Simulation summary

crystal; space group; theory; volume per atom [Å³/atom]
orthorhombic Fe2NiSiO6; Pbca, No. 61; r²SCAN+U; 11.0